DFT results

hydroxyl-covered monoclinic HfO₂(1̄11) with OH densities of 2.3 nm⁻² (terminal) and 2.3 nm⁻² (bridging), Hf atom (in C13H17Hf; bonded to 11 C, and to O of the surface) of the adsorbed product of the step O-H* + Hf(MeCp)2Me(OMe) → O-Hf(MeCp)2Me* + MeOH, 0.76 nm⁻² coverage
functional: r²SCAN ΔSCF on r²SCAN+rVV10 geometries
remark: its lab check passed, but had no case like this; its calibration, in a metal, may not carry over; the product may have lower forms; less sure for a transition metal in a compound
Hf 4f7/2 XPS binding energy referred to the vacuum level of the surface before adsorption and calibrated to a single measured peak: 20.58 eV